Computed values

Within GGA-PBE, Mg2Cd3ZnO6 (C2/m) is found to have an average volume per atom of 11.6 A^3/atom.
W$_2$MoS$_3$Se$_3$ (Cm) was studied in vdW-DF2, where its average volume per atom equals 22.2 A^3/atom.
Within PET-MAD-S 1.6 (machine-learned potential), RuIrZnSn (P4mm) is found to have an average volume per atom of 15.0 A^3/atom.
cesium hexafluorostannate(IV) (P-3m1) was studied in GGA-PBEsol, where its average volume per atom equals 19.0 A^3/atom.